Calculated properties

AuTaF₆ [#148] by r2SCAN shifted to the HSE06 gap with spin–orbit coupling → direct absorption onset at α = 1 μm⁻¹ 3.69 eV, calculated absorption onset energy minus bandgap 0.39 eV, direct absorption onset at α = 10 μm⁻¹ 4.01 eV, 589 nm absorption coefficient due to k-conserving transitions 0.00 per μm, photovoltaic efficiency limit of a 0.5 μm film from direct optical transitions 0.7 %
(NH4)2C4O4 [C2/m] by r2SCAN+rVV10 shifted to the HSE06 gap → direct absorption onset at α = 1 μm⁻¹ 5.27 eV, calculated absorption onset energy minus bandgap 0.90 eV, direct absorption onset at α = 10 μm⁻¹ 5.52 eV, 589 nm absorption coefficient due to k-conserving transitions 0.00 per μm, photovoltaic efficiency limit of a 0.5 μm film from direct optical transitions 0.0 %
C₁₆H₁₅ClN₂O₂S [#2] by r2SCAN+rVV10 shifted to the HSE06 gap → direct absorption onset at α = 1 μm⁻¹ 4.14 eV, calculated absorption onset energy minus bandgap 0.03 eV, direct absorption onset at α = 10 μm⁻¹ 4.14 eV, 589 nm absorption coefficient due to k-conserving transitions 0.00 per μm, photovoltaic efficiency limit of a 0.5 μm film from direct optical transitions 0.0 %
zinc pyroarsenate [#15] by r2SCAN shifted to the HSE06 gap → direct absorption onset at α = 1 μm⁻¹ 4.87 eV, calculated absorption onset energy minus bandgap 0.71 eV, direct absorption onset at α = 10 μm⁻¹ 5.70 eV, 589 nm absorption coefficient due to k-conserving transitions 0.00 per μm, photovoltaic efficiency limit of a 0.5 μm film from direct optical transitions 0.0 %
RbNaZrS3 [C2/c] by r2SCAN+rVV10 shifted to the HSE06 gap → direct absorption onset at α = 1 μm⁻¹ 3.00 eV, calculated absorption onset energy minus bandgap 0.11 eV, direct absorption onset at α = 10 μm⁻¹ 3.30 eV, 589 nm absorption coefficient due to k-conserving transitions 0.00 per μm, photovoltaic efficiency limit of a 0.5 μm film from direct optical transitions 4.4 %
silver aluminum sulfide [#156] by r2SCAN shifted to the HSE06 gap → direct absorption onset at α = 1 μm⁻¹ 3.00 eV, calculated absorption onset energy minus bandgap 0.15 eV, direct absorption onset at α = 10 μm⁻¹ 3.70 eV, 589 nm absorption coefficient due to k-conserving transitions 0.00 per μm, photovoltaic efficiency limit of a 0.5 μm film from direct optical transitions 4.2 %
sodium tripolyphosphate [#15] by r2SCAN shifted to the HSE06 gap → direct absorption onset at α = 1 μm⁻¹ 7.53 eV, calculated absorption onset energy minus bandgap 0.96 eV, direct absorption onset at α = 10 μm⁻¹ 8.43 eV, 589 nm absorption coefficient due to k-conserving transitions 0.00 per μm, photovoltaic efficiency limit of a 0.5 μm film from direct optical transitions 0.0 %
SrZn(OH)₄·H₂O [#2] by r2SCAN shifted to the HSE06 gap → direct absorption onset at α = 1 μm⁻¹ 5.59 eV, calculated absorption onset energy minus bandgap 0.05 eV, direct absorption onset at α = 10 μm⁻¹ 6.79 eV, 589 nm absorption coefficient due to k-conserving transitions 0.00 per μm, photovoltaic efficiency limit of a 0.5 μm film from direct optical transitions 0.0 %
silver nitrate [#160] by r2SCAN shifted to the HSE06 gap → direct absorption onset at α = 1 μm⁻¹ 4.17 eV, calculated absorption onset energy minus bandgap 0.68 eV, direct absorption onset at α = 10 μm⁻¹ 4.58 eV, 589 nm absorption coefficient due to k-conserving transitions 0.00 per μm, photovoltaic efficiency limit of a 0.5 μm film from direct optical transitions 0.0 %
ordered BI₂Br [#6] by r2SCAN+rVV10 shifted to the HSE06 gap → direct absorption onset at α = 1 μm⁻¹ 3.94 eV, calculated absorption onset energy minus bandgap 0.42 eV, direct absorption onset at α = 10 μm⁻¹ 4.14 eV, 589 nm absorption coefficient due to k-conserving transitions 0.00 per μm, photovoltaic efficiency limit of a 0.5 μm film from direct optical transitions 0.1 %
lithium hexafluorostannate [#162] by r2SCAN shifted to the HSE06 gap → direct absorption onset at α = 1 μm⁻¹ 7.88 eV, calculated absorption onset energy minus bandgap 0.04 eV, direct absorption onset at α = 10 μm⁻¹ 8.17 eV, 589 nm absorption coefficient due to k-conserving transitions 0.00 per μm, photovoltaic efficiency limit of a 0.5 μm film from direct optical transitions 0.0 %
CsIF8 [P4/nmm] by r2SCAN shifted to the HSE06 gap → direct absorption onset at α = 1 μm⁻¹ 4.83 eV, calculated absorption onset energy minus bandgap 0.76 eV, direct absorption onset at α = 10 μm⁻¹ 5.25 eV, 589 nm absorption coefficient due to k-conserving transitions 0.00 per μm, photovoltaic efficiency limit of a 0.5 μm film from direct optical transitions 0.0 %
C14H28Co3N6O20P4 [P-1] by r2SCAN+rVV10 shifted to the HSE06 gap → direct absorption onset at α = 1 μm⁻¹ 5.29 eV, calculated absorption onset energy minus bandgap 0.88 eV, direct absorption onset at α = 10 μm⁻¹ 5.33 eV, 589 nm absorption coefficient due to k-conserving transitions 0.00 per μm, photovoltaic efficiency limit of a 0.5 μm film from direct optical transitions 0.0 %
Cs₂Li₂BaBr₆ [#12] by r2SCAN+rVV10 shifted to the HSE06 gap → direct absorption onset at α = 1 μm⁻¹ 5.69 eV, calculated absorption onset energy minus bandgap 0.21 eV, direct absorption onset at α = 10 μm⁻¹ 6.43 eV, 589 nm absorption coefficient due to k-conserving transitions 0.00 per μm, photovoltaic efficiency limit of a 0.5 μm film from direct optical transitions 0.0 %
TlTaSi₃O₉ [#188] by r2SCAN shifted to the HSE06 gap → direct absorption onset at α = 1 μm⁻¹ 5.81 eV, calculated absorption onset energy minus bandgap 0.11 eV, direct absorption onset at α = 10 μm⁻¹ 5.90 eV, 589 nm absorption coefficient due to k-conserving transitions 0.00 per μm, photovoltaic efficiency limit of a 0.5 μm film from direct optical transitions 0.0 %
CaMg₂RuH₈ [#164] by r2SCAN shifted to the HSE06 gap → direct absorption onset at α = 1 μm⁻¹ 4.83 eV, calculated absorption onset energy minus bandgap 1.16 eV, direct absorption onset at α = 10 μm⁻¹ 5.07 eV, 589 nm absorption coefficient due to k-conserving transitions 0.00 per μm, photovoltaic efficiency limit of a 0.5 μm film from direct optical transitions 0.0 %